Calculated properties

According to PBEsol, La₂AgF₈(010) surface (C2/m) (slab thickness = 16.9 Å) has a surface energy of 0.4 J/m². According to mBEEF, HfIrSn(110) surface (F-43m) (slab thickness = 8.9 Å) (remark: doubtful: it includes the strain energy of another functional's geometry) has a surface energy of 1.7 J/m². According to HSE06, the (001) surface of CrB-type SrGe (Cmcm) (14.5 Å film) (remark: doubtful: it includes the strain energy of another functional's geometry) has a surface energy of 0.6 J/m². According to vdW-DF-C09, MgLaYAg(110) surface (P4mm) (slab thickness = 5.3 Å) (remark: doubtful: it includes the strain energy of another functional's geometry) has a surface energy of 1.2 J/m². At the PBEsol level, FrKI₂(10-10) surface (R-3m) (slab thickness = 9.0 Å) shows a surface energy of 0.2 J/m². At the r²SCAN level, KN₃(11-20) surface (R-3m) (slab thickness = 4.1 Å) shows a surface energy of 0.2 J/m². At the PBEsol level, Y₂ZnSn(010) surface (P2₁/m) (slab thickness = 4.2 Å) shows a surface energy of 1.2 J/m². According to Stillinger-Weber (force field), CdZnSSe(110) surface (Pmn2₁) (slab thickness = 14.0 Å) has a surface energy of 0.8 J/m². According to r²SCAN+SOC, Y₂ZnIn(110) surface (Fm-3m) (slab thickness = 5.1 Å) has a surface energy of 1.1 J/m². According to LDA, KNaC₂(010) surface (Pnma) (slab thickness = 5.4 Å) (remark: doubtful: it includes the strain energy of another functional's geometry) has a surface energy of 0.4 J/m². According to r²SCAN+rVV10+SOC, the (11-20) surface of LaYZn2In2 (P-3m1) (4.6 Å film) (remark: doubtful: it includes the strain energy of another functional's geometry) has a surface energy of 1.3 J/m². At the r²SCAN level, Hg₅S₂Te₃(100) surface (I-4m2) (slab thickness = 6.7 Å) (remark: doubtful: the cell's symmetry or starting geometry may have kept it from a lower structure) shows a surface energy of 0.2 J/m². At the r²SCAN+rVV10 level, the (100) surface of AuAsTe (C2/m) (11.5 Å film) (remark: doubtful: it includes the strain energy of another functional's geometry) shows a surface energy of 0.6 J/m². At the HSE06 level, ZrCoZn(10-10) surface (P-62m) (slab thickness = 11.7 Å) (remark: doubtful: it includes the strain energy of another functional's geometry) shows a surface energy of 1.9 J/m². According to r²SCAN, the (100) surface of BaNi2Si (Pmmn) (4.0 Å film) has a surface energy of 1.1 J/m². At the HSE06 level, CoPt₂(100) surface (I4/mmm) (slab thickness = 4.0 Å) (remark: doubtful: it includes the strain energy of another functional's geometry) shows a surface energy of 2.0 J/m². At the optB86b-vdW level, Ag₂TeS(110) surface (Cmc2₁) (slab thickness = 4.1 Å) (remark: doubtful: it includes the strain energy of another functional's geometry) shows a surface energy of 0.4 J/m². At the HSE06 level, Ca₂PbBr₆(10-10) surface (P-31m) (slab thickness = 18.9 Å) shows a surface energy of 0.3 J/m². At the r²SCAN+SOC level, the (010) surface of Ga2BP3 (Cm) (16.3 Å film) (remark: doubtful: it includes the strain energy of another functional's geometry) shows a surface energy of 0.9 J/m². According to LDA, CaScTiPt₂(100) surface (I-4m2) (slab thickness = 10.9 Å) (remark: doubtful: it includes the strain energy of another functional's geometry) has a surface energy of 1.5 J/m². According to HSE06, Cd₄ZnO₅(11-20) surface (R3m) (slab thickness = 5.2 Å) (remark: doubtful: it includes the strain energy of another functional's geometry) has a surface energy of 0.8 J/m². At the r²SCAN+SOC level, B2 ScAu(110) surface (slab thickness = 19.0 Å) (remark: doubtful: it includes the strain energy of another functional's geometry) shows a surface energy of 1.2 J/m². According to PBEsol, Hf₂RuSi₂(100) surface (P4/mbm) (slab thickness = 12.5 Å) has a surface energy of 2.5 J/m². At the BEEF-vdW level, MgZnO₂(100) surface (Pna2₁) (slab thickness = 8.5 Å) (remark: doubtful: it includes the strain energy of another functional's geometry) shows a surface energy of 1.2 J/m². At the PET-OMAD-S (machine-learned potential) level, BaLa₂Zn₃(110) surface (P4/mmm) (slab thickness = 10.7 Å) shows a surface energy of 0.6 J/m². At the HSE06 level, La₂PtGa(010) surface (P2₁/m) (slab thickness = 6.5 Å) (remark: doubtful: it includes the strain energy of another functional's geometry) shows a surface energy of 0.9 J/m². According to HSE06, BaAl₂S₄(100) surface (P4/nbm) (slab thickness = 15.3 Å) has a surface energy of 0.2 J/m². According to PBEsol, the (001) surface of CsBH4 (F-43m) (7.2 Å film) has a surface energy of 0.1 J/m². According to HSE06, MgSc₂Au₄In(11-20) surface (R-3m) (slab thickness = 7.0 Å) (remark: doubtful: it includes the strain energy of another functional's geometry) has a surface energy of 1.1 J/m². At the LDA level, AgF(10-10) surface (P6₃/mmc) (slab thickness = 10.6 Å) (remark: doubtful: it includes the strain energy of another functional's geometry) shows a surface energy of 0.5 J/m². According to r²SCAN, Rb₂PBr₅(100) surface (I4mm) (slab thickness = 19.3 Å) has a surface energy of 0.1 J/m². At the r²SCAN level, Zn₂ZrGe₂(110) surface (Cmcm) (slab thickness = 11.2 Å) shows a surface energy of 1.3 J/m².